When monoclinic GeSi2O6 [C2/c, monoclinic] is calculated with r²SCAN+rVV10, the E_form is -2.60 eV per atom. We ran DFT (r2SCAN) on the (101) facet of orthorhombic TaCoB [Pnma, orthorhombic] and found that its surface energy is 3.19 J/m2. We ran PET-MAD, by classical dynamics on monoclinic Na2ZnGeO4 [Pc, monoclinic] (element: Na, temperature: 600, vacancies: 2) (remark: perhaps an upper limit) and found that its log10 Na self-diffusivity (or upper limit) in MD simulations with a universal machine-learned force field at T = 600 K and 2% Na-site vacancy concentration is -6.89 cm²/s. We ran r²SCAN+rVV10 on cubic Ag2Mg3Te4 [P-43m, cubic] and found that its volume is 30.6 A^3/atom. When Ti2W7N10 [P4/mbm] (no spin) is calculated with DFT (r2SCAN), the volumetric mass density is 12.09 g/cm³, the cohesion energy is 6.70 eV per atom and the Fermi-level density of states is 0.203 per eV per atom. We ran DFT (r2SCAN) on triclinic Zn7Ge(SH)8Cl8 [P1, triclinic] and found that its E_form is -0.77 eV per atom. When monoclinic Rh2Hf3O9 [C2/c, monoclinic] is calculated with DFT (r2SCAN), the volume is 11.9 A^3/atom. We ran r²SCAN+rVV10 on monoclinic Ag2Hg4Cd2In2TeS9 [C2, monoclinic] and found that its E_form is -0.44 eV per atom. We ran r²SCAN+U with the RPA's correction on a neutral missing O atom in tetragonal Li2FeAlO4 [I-4, tetragonal] and found that its RPA-corrected oxygen vacancy formation energy is 6.00 eV. We ran hybrid DFT (HSE06) on Ba4As2Se [I-42d] and found that its calculated band gap Eg is 1.84 eV. We ran an optimally tuned hybrid with spin-orbit coupling on monoclinic hafnium pyroarsenate [P2_1/c, monoclinic] and found that its calculated band gap Eg is 7.82 eV. When monoclinic Dy5Os2O12 [C2/m, monoclinic] is calculated with DFT (r2SCAN), the volume is 13.1 A^3/atom. We ran DFT (r2SCAN) on tetragonal Ba2GdO3F [P4/nmm, tetragonal] and found that its net magnetization is 0.00 μB per atom. When orthorhombic Ca3TeSe2 [Immm, orthorhombic] is calculated with mBJ, the calculated minimum direct gap minus fundamental gap with the modified Becke–Johnson potential is 0.44 eV. We ran DFT (r2SCAN) on AlGeAsO6 [P42nm] and found that its shear elastic modulus is 158 GPa and its tensile modulus is 390 GPa. We ran DFT (r2SCAN) on monoclinic CsKSc8Zr6N16 [P2/m, monoclinic] and found that its calculated band gap Eg is 0.00 eV. We ran hybrid DFT (HSE06) on Ba12Sr5ZnU6O36 [P-1] (no spin) and found that its E_form is -3.15 eV per atom. When the (100) facet of orthorhombic Tm3Pt3Ga8 [Immm, orthorhombic] is calculated with DFT (r2SCAN), the WF is 4.22 eV. When Tl2Ni3CoS6 [P-3m1] is calculated with DFT (r2SCAN), the volume is 18.2 A^3/atom. When Cu3Sc5In2S10 [P3m1] is calculated with r²SCAN+rVV10, the volume is 19.7 A^3/atom. We ran HSE06+D3 on trigonal Bi4GeS7 [P-3m1, trigonal] and found that its volume is 23.8 A^3/atom. We ran DFT (r2SCAN) on tetragonal Mn2Al [I4/mmm, tetragonal] and found that its volumetric mass density is 5.61 g/cm³, its E_hull (compound itself excluded from the hull) is 38 meV per atom, its cohesion energy is 3.54 eV per atom and its Fermi-level density of states is 0.77 per eV per atom. When a H interstitial defect in tetragonal CuInI4 [I-4, tetragonal] is calculated with the study of a defect (r²SCAN, against HSE06's band edges), the defect formation energy for a midgap Fermi level, minimized over the allowed atomic chemical potentials is 2.13 eV. When orthorhombic K4Nb9O16 [Fmm2, orthorhombic] is calculated with DFT (r2SCAN), the E_form is -2.50 eV per atom. We ran hybrid DFT (HSE06) on Na2Sr3O4 [R-3m] and found that its calculated lowest direct bandgap is 4.73 eV. When Ca2Hf3S8 [Pbam] is calculated with r²SCAN, with faces that a learned potential relaxed and DFT didn't, the 5 nm particle formation energy from slabs optimized with a machine learning potential rather than DFT is -1.852 eV per atom. When chalcopyrite BeSiP2 is calculated with DD-r²SCANH, the calculated band gap Eg is 2.01 eV. We ran DFT (r2SCAN) on the (2-10) facet of triclinic Ti9O2N8 [P-1, triclinic] and found that its surface energy is 1.52 J/m2. When trigonal NaSc3B4Sb2 [P-3m1, trigonal] is calculated with DFT (r2SCAN), the volume is 15.3 A^3/atom. We ran r²SCAN+rVV10 on orthorhombic Ba2Ge3Si [Pnma, orthorhombic] and found that its bulk modulus B is 35 GPa. We ran DFT (r2SCAN) on cubic Sc6Zr21C26 [Fm-3m, cubic] (remark: the magnetic order is undecided) and found that its net magnetization is 0.02 μB per atom. When orthorhombic WPt [Pmmn, orthorhombic] is calculated with DFT (r2SCAN), the E_form is -0.13 eV per atom.